First-principles data

Q: What does GW (G0W0@PBE) give for cubic CsPbBr3 in Pm-3m (-1% uniaxial strain along [110])?
A: The computed smallest direct gap is 2.381 eV.

Q: What does r2SCAN+D3(BJ) give for MoNbS4 in P-6m2?
A: The density is 4.706 g/cm³, the mean distance to the nearest neighbour is 2.436 Å, the lattice constant a is 3.251 Å, the lattice constant c is 12.22 Å and the mean distance from the Nb site to its 6 nearest neighbours is 2.453 Å.

Task: estimate the DFT (r2SCAN) result for Cr2Tl in I4/mmm.
Answer: formation energy 0.8 eV per atom

Task: estimate the DFT (PBE) result for Pb5SSe4 in I4/mmm.
Answer: mean electron effective mass 0.12 electron masses

Task: estimate the revTPSS result for TiGeSi2O8 in P3m1 (remark: doubtful: it includes the strain energy of another functional's geometry).
Answer: formation energy -2.4 eV per atom

Task: estimate the PW91 result for Fe2Co2Pd3Ni in P2/m (+0.8% biaxial strain in the (001) plane).
Answer: density of states within about 0.2 eV of the Fermi level 0.916 states/eV per atom, spin polarisation near the Fermi level -69.98 %, largest spin moment on one atom 3.076 μB, energy relative to the unstrained cell 1.880 meV/atom and mean in-plane stress, positive in tension 2.890 GPa

Task: estimate the SevenNet-0+D3(BJ) (machine-learned potential) result for rhombohedral Cd1 Mg1 S2 in R3m, #160.
Answer: bulk modulus 59 GPa

Task: estimate the DFT (PBE) result for rhombohedral O6 Pb1 Sn1 Ti2 in R-3, #148.
Answer: elastic Debye temperature 334.4 K